Calculated properties

crystal  symmetry  case  theory  remark  result
double perovskite Sr2ZnWO6  P2_1/c  fluorine-for-oxygen substitution, 4e site at (0.31, 0.24, 0.03), most favorable growth conditions for the defect  r2SCAN with HSE06 band edges  further charges may be stable; The perfect crystal gains by a distortion that a defect or a carrier set off in another calculation, so it is probably unstable at 0 K, and these numbers are for the undistorted form  formation energy with Fermi level in mid gap -0.19 eV
Ba6Si2O  P21/c  (001) surface, ending in 2 Ba over Ba  r2SCAN  -  work function 2.22 eV